Simulation summary

Compound	Space group	Theory	Result	experiment
Sc₃C₄	P4/mmm, no. 123	DFT (r2SCAN)	density 3.60 g/cm³; energy above competing phases -3 meV/atom; cohesive energy 6.63 eV/atom; states at Fermi level 0.27 per eV per atom	-
Sc₂SiS	R3̄m, no. 166	DFT (r2SCAN)	density 3.24 g/cm³; energy above competing phases 81 meV/atom; cohesive energy 5.34 eV/atom; states at Fermi level 0.24 per eV per atom	-
Pd₄BaSb₄	Cmcm, no. 63	DFT (r2SCAN)	density 8.15 g/cm³; energy above competing phases 122 meV/atom; cohesive energy 3.73 eV/atom; states at Fermi level 0.42 per eV per atom	-
TlCuSe4	P212121	r2SCAN+rVV10	density 6.53 g/cm³; energy above competing phases 17 meV/atom; cohesive energy 3.06 eV/atom	-
Co₇Mn	Im3̄m, no. 229	DFT (r2SCAN)	density 8.60 g/cm³; energy above competing phases -12 meV/atom; cohesive energy 4.61 eV/atom; states at Fermi level 0.72 per eV per atom	-
phosphorus oxynitride	Cc, no. 9	DFT (r2SCAN)	density 2.70 g/cm³; energy above competing phases -54 meV/atom; cohesive energy 4.94 eV/atom	-
VCoSi	Pnma	DFT (r2SCAN)	density 6.41 g/cm³; energy above competing phases -32 meV/atom; cohesive energy 5.24 eV/atom	-
chalcopyrite GaInSb₂	-	r2SCAN+rVV10	density 5.66 g/cm³; energy above competing phases 5 meV/atom; cohesive energy 3.02 eV/atom	-
Sc₃B₃N	C2/m, no. 12	DFT (PBEsol)	density 3.85 g/cm³; energy above competing phases 41 meV/atom; states at Fermi level 0.34 per eV per atom	-
FeGeSi30	P1	DFT (r2SCAN)	density 2.51 g/cm³; energy above competing phases 107 meV/atom; cohesive energy 4.56 eV/atom	-
ZnB₂Se₄	I4̄2m, no. 121	r2SCAN+rVV10	density 5.19 g/cm³; energy above competing phases 133 meV/atom; cohesive energy 3.83 eV/atom	-
Sn₄Ag₆PdSi₆As₁₂	I4̄3m, no. 217	DFT (r2SCAN)	density 5.74 g/cm³; energy above competing phases 77 meV/atom; cohesive energy 3.37 eV/atom	-
WTa₂Si₆	I4/mmm, no. 139	r2SCAN+rVV10	density 9.39 g/cm³; energy above competing phases 51 meV/atom; cohesive energy 6.38 eV/atom; states at Fermi level 0.20 per eV per atom	-
CdMgTe₂	R3m, no. 160	r2SCAN+rVV10	density 4.79 g/cm³; energy above competing phases 2 meV/atom; cohesive energy 2.81 eV/atom	-
LiCrSe₂O₆	P3, no. 143	r2SCAN+U	density 4.09 g/cm³; energy above competing phases 52 meV/atom	-
Tl2Se	R-3m	r2SCAN+rVV10	density 8.44 g/cm³; energy above competing phases 19 meV/atom; cohesive energy 2.87 eV/atom; states at Fermi level 0.04 per eV per atom	Tl2Se (phase not stated): density = 9.05 g/cm³ (298 K), cohesive energy = 2.37 eV per atom (heats of formation)
Cu₂Ni₂FeGd	Cmmm, no. 65	DFT (r2SCAN)	density 8.89 g/cm³; energy above competing phases 60 meV/atom; cohesive energy 4.45 eV/atom; states at Fermi level 0.65 per eV per atom	-
Mg2Hg2Te3I2	P-3m1	r2SCAN+rVV10	density 6.10 g/cm³; energy above competing phases 100 meV/atom; cohesive energy 2.33 eV/atom	-
V₅MnCl₁₂	P3̄m1, no. 164	r2SCAN+U+rVV10	density 3.12 g/cm³; energy above competing phases 2 meV/atom	-
GeSi	R3̄m, no. 166	DFT (r2SCAN)	density 3.92 g/cm³; cohesive energy 4.26 eV/atom	-
GeSbSe	Pnna, no. 52	r2SCAN+rVV10	density 5.10 g/cm³; energy above competing phases 14 meV/atom; cohesive energy 3.33 eV/atom	-
CsSi8H	P2/m	DFT (r2SCAN)	density 2.77 g/cm³; energy above competing phases 24 meV/atom; cohesive energy 4.08 eV/atom	-
LiMgTi2TaC2O3	P63mc	DFT (r2SCAN)	density 6.18 g/cm³; energy above competing phases 48 meV/atom; cohesive energy 6.50 eV/atom; states at Fermi level 0.15 per eV per atom	-
Nb₂Ta₂HfScO₃N₇	Cm, no. 8	DFT (r2SCAN)	density 7.28 g/cm³; energy above competing phases 39 meV/atom; cohesive energy 7.02 eV/atom	-